Calculated properties

* Ga2Zr6P (P-62m): rMS-RPBEl formation energy from the elements -0.75 eV per atom
* LaGe2NbO8 (I-4m2): DFT (LDA) formation energy from the elements -2.55 eV per atom
* PbGe4 (R3m): DFT-r2SCAN formation energy from the elements 0.15 eV per atom
* Ti4GePN2 (P-6m2): r2SCAN+rVV10 formation energy from the elements -1.48 eV per atom
* PbSnSi2O8 (C2/m): r2SCAN+rVV10 formation energy from the elements -2.04 eV per atom
* W6TaTi (Amm2): vdW-DF (remark: doubtful: it includes the strain energy of another functional's geometry) formation energy from the elements -0.06 eV per atom
* Zn2La7Ca (Amm2): SevenNet-0 (machine-learned potential) formation energy from the elements -0.10 eV per atom
* GaZnAu2Ba (I-4m2): TM formation energy from the elements -0.44 eV per atom
* Cd5SSeTe3 (Cm): SevenNet-0 (machine-learned potential) formation energy from the elements -0.53 eV per atom
* Cu2Al2Te3Se (C2): PET-MAD-S 1.6 (machine-learned potential) formation energy from the elements -0.50 eV per atom
* ZrBaN2 (P4/nmm): DFT-HSE06 formation energy from the elements -1.38 eV per atom
* BiAgSeF2 (Cmcm): PET-MAD-S 1.6 (machine-learned potential) formation energy from the elements -1.41 eV per atom
* Hf2WB2 (P4/mbm): DFT-HSE06 (remark: doubtful: it includes the strain energy of another functional's geometry) formation energy from the elements -0.59 eV per atom
* GaHf2In3Pd6 (Cmmm): rev-vdW-DF2 (remark: doubtful: it includes the strain energy of another functional's geometry) formation energy from the elements -0.61 eV per atom
* Ga7N2P5 (R3m): optB88-vdW (remark: doubtful: it includes the strain energy of another functional's geometry) formation energy from the elements -0.29 eV per atom
* Ag5Co (P4/mmm): MACE-MPA-0 (machine-learned potential) formation energy from the elements 0.18 eV per atom
* AlTaHf (Ima2): MACE-MPA-0 (machine-learned potential) (remark: doubtful: it relaxed to a cell whose proportions differ from the given one's by over 8%) formation energy from the elements -0.18 eV per atom
* ordered In0.8Al0.2P (R3m): PET-OMAD-S (machine-learned potential) formation energy from the elements -0.26 eV per atom
* Ag4C2SO5 (Pm): DFT-PBEsol formation energy from the elements -0.62 eV per atom
* LaLiZn2Al (Imm2): DFT-r2SCAN formation energy from the elements -0.26 eV per atom
* Rh3Hf2Y (P4/mmm): DFT-PBEsol formation energy from the elements -0.84 eV per atom
* Sn4Co (Ccce): DFT-HSE06 formation energy from the elements 0.10 eV per atom
* SnGaYAl (Pmmm): vdW-DF3-opt2 (remark: doubtful: it includes the strain energy of another functional's geometry) formation energy from the elements -0.49 eV per atom
* GaRb4Br5 (I4): PET-OMat-S (machine-learned potential) formation energy from the elements -1.62 eV per atom
* In5PAs2Sb2 (Imm2): DFT-PBEsol formation energy from the elements -0.13 eV per atom
* CuScSSe (C2/m): DFT-PBEsol formation energy from the elements -1.25 eV per atom
* La5C (R-3m): r2SCAN+SOC (remark: doubtful: it includes the strain energy of another functional's geometry) formation energy from the elements -0.11 eV per atom
* ZrYF6 (Fm-3m): DFT-HSE06 formation energy from the elements -3.82 eV per atom
* ZnPtTi4 (Cmmm): DFT-PBEsol formation energy from the elements -0.44 eV per atom
* ordered Hf0.5Zr0.5Br4 (P2): DFT (LDA) (remark: doubtful: it includes the strain energy of another functional's geometry) formation energy from the elements -1.72 eV per atom
* TiHf2Se4Te2 (C2/m): rev-vdW-DF2 formation energy from the elements -1.10 eV per atom
* RbLiCd3O4 (Cm): DFT-PBEsol formation energy from the elements -1.24 eV per atom